Calculated properties

Compound	Space group	Case	Functional	Remark	Result
amorphous Ta2O5 with 4.7 OH per nm²	-	reaction Ru(PhEt)(Et-chd) → Ru(PhEt)* + Et-chd (Ru(PhEt)(Et-chd) = (1-ethyl-1,4-cyclohexadiene)(ethylbenzene)ruthenium), 1.27 nm² cell, gas at 10 Pa	transition-state theory on optB88-vdW//r2SCAN+rVV10	r2SCAN+rVV10 missed its lab check on sticking probabilities; a lower path may exist; a structure isn't fully relaxed; one patch of a glass that a learned potential made; the saddle may be that of another motion; the slab has a lower form; with estimated vibrations	log10[k(250 °C)/s⁻¹] for the adsorbed precursor state reacting -13.7
the reaction Al(N(CH3)2)(Me-amd)* → Al(N(CH3)2)* + Me-amd* on Al/Ni-terminated NiAl(110)	-	Me-amd: N,N'-dimethylacetamidinate	harmonic transition-state theory on rev-vdW-DF2	this method missed its lab check on barriers; the saddle has no imaginary mode on a rigid slab; DFT didn't follow the whole path	decadic logarithm of the forward rate coefficient in s⁻¹ at 200 °C 0.9; decadic logarithm of the forward rate coefficient in s⁻¹ at 300 °C 2.7; decadic logarithm of the forward rate coefficient in s⁻¹ at 400 °C 4.0; log10 of the reverse rate coefficient in s⁻¹ per surface site at 300 °C, for unit coverages of the reacting species 10.6
Y-substituted wurtzite Zn<sub>0.67</sub>Mg<sub>0.33</sub>O (cation-site fraction 8.33%) with compensating cation vacancies (cation-site fraction 4.17%)	-	stress-free, one quasi-random Zn26Mg16Y4O48 cell, uniform polarization reversal through the layered hexagonal structure	DFT (PBEsol)	includes an atom's hop to another site	c-axis spontaneous polarization, half the polarization change on switching 78.6 μC/cm2
Si<sub>3</sub>N<sub>4</sub> (silicon nitride)	-	knocked-on silicon atom, β-Si3N4 structure, bonded to 4 N, 182-atom cell at 0 K, kicked about 3° off [11-20], 25° from pointing at a bonded neighbour, on a line that passes 0.7 Å from the N atom 1.6 Å ahead	r2SCAN molecular dynamics	not checked against measurements; from the kinematics of one head-on collision with a free atom	lowest Xe ion impact energy that can deliver the threshold recoil for any residual damage 64.4 eV; E<sub>min</sub> of electrons to transfer E<sub>d</sub> (any surviving defect) 355 keV
otherwise hydrogen-covered 4H-SiC(000-1)	-	reaction SiH2(g) + CH3* → CH2(SiH3)* (insertion in a surface bond) at a surface C atom, a neighbouring C bears H, 0.98 nm² cell	transition-state theory on rev-vdW-DF2//r2SCAN+rVV10	not checked against measurements; a structure isn't fully relaxed	log10 of the gas-surface reaction rate in s⁻¹ per free site at a reactant gas pressure of 1 Torr and 1100 °C 1.6; log10 of the gas-surface reaction rate in s⁻¹ per free site at a reactant gas pressure of 1 Torr and 1350 °C 1.8; log10 of the gas-surface reaction rate in s⁻¹ per free site at a reactant gas pressure of 1 Torr and 1600 °C 2.0
CH<sub>3</sub>NH<sub>2</sub> adsorbate on IrSi(011) with Si termination, indexed with axes b < a < c	-	-	RPBE//rev-vdW-DF2	the same calculation in rev-vdW-DF2 missed its lab check on binding energies	harmonic Gibbs free energy of adsorption at 10 Pa and 200 °C 0.35 eV; harmonic Gibbs free energy of adsorption at 10 Pa and 300 °C 0.60 eV; harmonic Gibbs free energy of adsorption at 10 Pa and 400 °C 0.84 eV
gas-phase negative ion formation via e⁻ + MoSF → MoS⁻ + F	-	-	r2SCAN-D4//ωB97X-D3(BJ)	not checked against measurements	thermochemical threshold E<sub>th</sub>(0 K) 4.08 eV
monoclinic (P21/c) HfO2 with V on 6.25% of the cation sites and N on 3.12% of the anion sites	-	stress-free, one quasi-random Hf30V2O62N2 cell	r2SCAN+rVV10	-	cell angle beta 99.3 degrees; cell volume normalized per cation site 34.05 Å3
InGaZnO<sub>4</sub> with an amorphous structure	-	Zn atom (neighbours O at 1.91, 1.91 and 2.06 Å; nearest metal Ga at 3.05 Å; 2.19 Å from the defect) at an O vacancy (charge +2; the missing O was bonded to 1 In and 3 Zn; nearest metals Zn at 2.2 Å, In at 2.2 Å, Zn at 2.4 Å, Zn at 2.5 Å and Zn at 3.3 Å)	HSE06 ΔSCF on r2SCAN geometries	not checked against measurements; a learned potential made the glass; without the cell's charged background, about 0.2 eV higher per unit of positive charge	ΔBE(Zn 2p) relative to the Zn mean in the defect-free film 1.28 eV
PF<sub>3</sub> adsorbed on I-precovered Rh(111) with 4.0 I atoms per nm²	-	1.01 nm² cell	optB88-vdW//rev-vdW-DF2	the same calculation in rev-vdW-DF2 missed its lab check on clean surfaces	surface binding energy of the adsorbate, E<sub>b</sub> (negative if bound) -1.74 eV; shift in adsorption energy vs. the clean surface (positive if weaker) 0.07 eV
monoclinic hafnium oxide	P2<sub>1</sub>/c, No. 14	Au in an interstitial position, charge +1, atom: O with 1 Au at 2.07 Å and 3 Hf at 2.15 to 2.22 Å, 2.1 Å from the defect	PBEsol ΔSCF on r2SCAN geometries	such values missed their lab check	O 1s XPS chemical shift vs. the equivalent site in the defect-free crystal 0.74 eV; O 1s core-level binding energy shift relative to the average over O sites in the perfect crystal 0.51 eV
the reaction Al(N(CH3)2)(CH3)* → Al(CH3)* + N(CH3)2* on Mo(321)	-	-	RPBE//rev-vdW-DF2	-	energy barrier for the surface reaction from the adsorbed initial state 0.05 eV